Computed values

r²SCAN with HSE06 band edges run on orthorhombic Ba2CaPd3O6 (space group Fmmm, #69), La_Ca (remark: further charges may be stable) finished: number of unpaired electrons per defect of charge +1 = 0.00, number of unpaired electrons per defect of charge 0 = 1
r²SCAN with HSE06 band edges run on monoclinic Ca2Ge3O8 (space group C2/m, #12), O_i finished: (+2/+1) level relative to the valence band maximum = 0.65 eV, (+2/+1) level's depth below the conduction band minimum = 4.41 eV, (+1/0) level relative to the valence band maximum = 1.43 eV, donor ionization energy (+1/0) = 3.63 eV, (0/-2) level relative to the valence band maximum = 3.51 eV, (0/-2) level's depth below the conduction band minimum = 1.55 eV
r2SCAN meta-GGA run on HfAu4Zn (space group C2/m), (001) surface, ending in Zn over Au finished: work function = 4.04 eV
r2SCAN meta-GGA run on hexagonal Hf (space group P6/mmm, #191), (10-10) slab, terminated by Hf over Hf finished: outward shift δz of outer Hf atoms with respect to mid-slab = -0.04 Å
r2SCAN meta-GGA run on hexagonal Y3NiIr2In3 (space group P-62m, #189), Ca as a dilute alloying solute (remark: it replaces Y) finished: solution energy referenced to the solute chemical potential at saturation = 0.50 eV, ΔV on adding the solute = 1.0 Å³ per solute atom
r2SCAN meta-GGA run on wurtzite AlN (space group P63mc, #186), Ge_Al–Ge_Al center finished: (+2/0) level relative to the valence band maximum = 3.52 eV
r²SCAN+rVV10 run on MgCd2ZnTe4 (space group I-4), (001) surface, ending in half a plane of CdZn over 2 Te, from the bulk band edges finished: ionization potential = 5.89 eV
r²SCAN+rVV10 run on monoclinic MnGeTe4 (space group P2/m, #10) finished: mean atomic volume = 27.4 Å³ per atom
r²SCAN with HSE06 band edges run on AgBiS2 (space group R-3m), N on S's site, in the growth that favours it most finished: ΔE_f(q = 0) with the Fermi energy at the VBM = 3.51 eV, ΔE_f(q = -1) with the Fermi energy at the VBM = 3.51 eV
HSE06 hybrid DFT run on alpha-quartz SiO2 (space group P3221, #154), Li_i–C_O center (remark: the host may rearrange around C_O–Li_i(+3); C_O–Li_i(+3) may not be converged; C_O–Li_i(+1) is lower with its parts further apart) finished: (+3/+1) level relative to the valence band maximum = 1.22 eV, (+3/+1) level's depth below the conduction band minimum = 6.57 eV
r2SCAN meta-GGA run on wolframite-type GaTaO4 (space group P2/c) finished: energy above the convex hull = 0.0 meV/atom, crystal binding energy relative to isolated atoms = 6.38 eV/atom, crystallographic density D_x = 8.22 g/cm^3, SOC-corrected formation energy = -2.685 eV/atom
r²SCAN+rVV10 with HSE06 band edges run on BiAuO3 (space group Pnma), O vacancy, site 8d at 0.12 0.55 0.69 (remark: further charges may be stable) finished: zero-phonon line for electron capture in charge state +1 = 1.18 eV, relaxation energy for electron capture in charge state +1 = 0.58 eV, ⟨ħω⟩ (e⁻ capture, initial q = +1) = 34 meV, lower-bound estimate of the Huang–Rhys parameter S for electron trapping in charge state +1 = 17.0, classical electron capture barrier ΔE_b (initial charge +1) = 0.15 eV, luminescence peak if a centre of charge +1 captures an electron radiatively = 0.59 eV
r²SCAN with HSE06 band edges run on La2Zn2O5 (space group Pnma), Ho on La's site, in the growth that favours it most finished: defect formation energy at mid-gap = 0.49 eV
r²SCAN with HSE06 band edges run on orthorhombic Mg2ZnSe2S (space group Cmc21, #36), N_Se, in the growth that favours it most (remark: further charges may be stable) finished: ΔE_f(q = +1) with the Fermi energy at the VBM = 3.18 eV, ΔE_f(q = 0) with the Fermi energy at the VBM = 2.69 eV, ΔE_f(q = -1) with the Fermi energy at the VBM = 3.57 eV
r²SCAN+rVV10 run on tetragonal RbAl(NH2)4 (space group P4/n, #85) finished: layer thickness between outermost atomic planes = 4.22 Å, lattice strain on going from bulk to free-standing monolayer = -0.5 %, basal spacing of the crystal = 5.16 Å, minimum interlayer atom–atom distance = 2.13 Å
r²SCAN+rVV10 run on monoclinic OsBr2Cl6 (space group P21/c, #14) finished: energy above the convex hull = 52 meV/atom, crystal binding energy relative to isolated atoms = 2.59 eV/atom, crystallographic density D_x = 3.76 g/cm^3, SOC-corrected formation energy = -0.431 eV/atom